compound  space group  system  functional  remark  result  experimental value
Mo5W5Nb2  C2/m, #12  point defect V_{Nb}×, 36-atom cell  DFT (PBEsol)  -  mean density of states in a window of roughly ±0.4 eV centred on EF 0.561 states/eV per atom  -
Zn2Ca5Sb  Fmmm, #69  -  DFT-LDA  -  mean density of states in a window of roughly ±0.4 eV centred on EF 0.872 states/eV per atom  -
SrCuGaSi2  I-4m2  -  DFT (r2SCAN)  -  mean density of states in a window of roughly ±0.4 eV centred on EF 0.186 states/eV per atom  -
Sn3InTe4  P4/mmm, #123  point defect V_{Te}× (next to 6 Sn), 32-atom cell  DFT (PBEsol)  -  mean density of states in a window of roughly ±0.4 eV centred on EF 0.306 states/eV per atom  -
Zn15AlSc4Ca4  R3m, #160  -  DFT (PBEsol)  doubtful: the average over energy may be far from the value at the Fermi level itself, and can even change the other way  mean density of states in a window of roughly ±0.4 eV centred on EF 0.565 states/eV per atom  -
Pb3SnPd8  Pm, #6  -  DFT (PBEsol)  -  mean density of states in a window of roughly ±0.4 eV centred on EF 0.410 states/eV per atom; enthalpy of mixing ΔH_mix from the Pnma end members Pd2Sn and Pd2Pb 4.810 meV atom⁻¹  -
AgIrCa2C  P4/mmm, #123  -  hybrid DFT (HSE06)  -  mean density of states in a window of roughly ±0.4 eV centred on EF 0.287 states/eV per atom  -
Al7Ti3  P-1, #2  -  OFR2  -  mean density of states in a window of roughly ±0.4 eV centred on EF 0.461 states/eV per atom  -
Cu2Ca3  P4/mbm, #127  -  HISS  -  mean density of states in a window of roughly ±0.4 eV centred on EF 0.546 states/eV per atom  -
Ba2SrCu3As3  R32  -  MS2  -  mean density of states in a window of roughly ±0.4 eV centred on EF 0.263 states/eV per atom  -
Ni3Co  C2/m, #12  -  DFT-LDA  -  mean density of states in a window of roughly ±0.4 eV centred on EF 1.391 states/eV per atom; degree of spin polarisation around EF -55.44 %; highest spin magnetic moment among all atomic sites 1.620 μB  Ni3Co (Fm-3m): ordered moment 1.9 μB (for Co, neutron diffraction)
RhCuLi2O4  P2/m, #10  point defect Au_{Cu}, 1 in 4  hybrid DFT (HSE06)  -  mean density of states in a window of roughly ±0.4 eV centred on EF 0.034 states/eV per atom; degree of spin polarisation around EF -89.15 %; cell spin magnetic moment 4 μB; highest spin magnetic moment among all atomic sites 0.723 μB  -
Np2SO  P4/mmm  -  DFT-LDA  -  mean density of states in a window of roughly ±0.4 eV centred on EF 2.545 states/eV per atom; degree of spin polarisation around EF 74.02 %; highest spin magnetic moment among all atomic sites 3.207 μB  -
BiCaBa2O6  R-3, #148  -  rev-vdW-DF2  -  mean density of states in a window of roughly ±0.4 eV centred on EF 0.841 states/eV per atom  -
MoNb5Si2  P-4m2, #115  -  DFT (PBEsol)  -  mean density of states in a window of roughly ±0.4 eV centred on EF 0.914 states/eV per atom  -
InAgY4  P4/mmm, #123  point defect Pd_{Ag}, 1 in 4  DFT (r2SCAN)  -  mean density of states in a window of roughly ±0.4 eV centred on EF 1.118 states/eV per atom  -